## triclinic LiCrO(SO4) (space group P-1)
r2SCAN+U results
density ρ: 3.36 g/cm^3

## trigonal Cs2SnF6 (space group P-3m1)
r2SCAN results
E_f: -3.02 eV/atom

## Fe(OH)2F (space group Cc)
a study of an altermagnet's splitting in HSE06 (with r2SCAN+U's k-mesh correction) results
mean altermagnetic spin-splitting energy calculated with the HSE06 hybrid functional: 0.061 eV

## LaRhTe (space group Pnma)
PBE results
magnetic moment per atom: 0.00 Bohr magnetons per atom

## triclinic Co2B2O5 (space group P-1)
r2SCAN+U results
theoretical minimum direct band gap: 3.39 eV

## orthorhombic FeCo3B (space group Cmcm)
PBE results
atomic volume: 9.9 Å3/atom

## Eu3SBr4 (space group Amm2)
r2SCAN+rVV10 results
atomic volume: 30.3 Å3/atom

## monoclinic CoCrAs2S2 (space group P21)
r2SCAN results
density ρ: 5.65 g/cm^3
cohesive energy (E_coh): 3.81 eV/atom